Simulation summary

Calculations on CaMgAu4 in C2/m with r²SCAN yield a states at the Fermi level per eV per atom of its element (Ca 3d) of 0.36 and a states at the Fermi level per eV per atom of its element (Au 5d) of 0.043.